{"formula": "PbCdSnTe3", "sg": "#156", "case": "neutral Pb(i), 24-atom cell", "xc": "r²SCAN", "largest displacement of a host atom [Å]": 2.935}
{"formula": "wurtzite ZnS", "sg": "#186", "case": "P(S), 1 in 18", "xc": "SevenNet-l3i5 (machine-learned potential)", "substitution energy E_sub [eV]": 1.81}
{"formula": "InGaP2", "sg": "R-3m", "xc": "PBE", "cell parameter a [Å]": 3.788, "lattice constant c [Å]": 18.48}
{"formula": "Ge3Si3N8", "sg": "#146", "case": "Al(Si), 1 in 6", "xc": "SCAN", "remark": "doubtful: it includes the strain energy of another functional's geometry", "substitution energy E_sub [eV]": 0.79}